First-principles data

| Formula | Space group | Theory | Result |
|---|---|---|---|
| monoclinic NaHg2AlF8 | C2/m | r²SCAN | electron mass (at 20° from the normal to the ab plane) 0.52 m_e; electron mass (along b) 0.61 m_e; electron mass (at 20° from a) 0.67 m_e |
| hexagonal La2YMg6 | P6/mmm | r²SCAN | electrons per atom (filled shells, La 5d) 3.0; band centre from the Fermi level (filled shells, La 5d) -1.30 eV; electrons per atom (filled shells, La 4f) 0.1; band centre from the Fermi level (filled shells, La 4f) -0.68 eV; electrons per atom (filled shells, Y 4d) 2.6; band centre from the Fermi level (filled shells, Y 4d) -1.22 eV |